Computed values

Ti6AuZn in Pm-3 | DFT-r2SCAN | average Bader volume per Ti atom 13.5 Å3 | average Bader volume per Au atom 27.5 Å3 | average Bader volume per Zn atom 22.0 Å3